First-principles data

With r2SCAN+rVV10, we obtain for cubic ordered InSb0.125As0.875 [F-43m] (T = 600 K) a cubic force at classical thermal amplitudes (% of harmonic) of 25 and a 100 × τ_4ph⁻¹/τ_total⁻¹ for heat-carrying modes of 31.
Calculations on rhombohedral CaSeSrTe [R3m] with r2SCAN + spin-orbit coupling yield an intrinsic conductivity normalised by the relaxation time τ at 900 K of 9.1e-05 ×10¹⁸ per Ω m s.
With r2SCAN+U and HSE06, we obtain for LiNbO3-type manganese titanate a single-crystal elastic constant C11 of 320 GPa, a single-crystal elastic constant C12 of 147 GPa, a single-crystal elastic constant C13 of 106 GPa, a single-crystal elastic constant C33 of 231 GPa, a single-crystal elastic constant C44 of 66.3 GPa and a single-crystal elastic constant C14 of 16.3 GPa.
With r2SCAN+rVV10, we obtain for orthorhombic CdHg2STe2 [Cmc21] an average self-force constant of Hg of 63 N/m, an average self-force constant of Cd of 82 N/m, an average self-force constant of Te of 105 N/m and an average self-force constant of S of 112 N/m.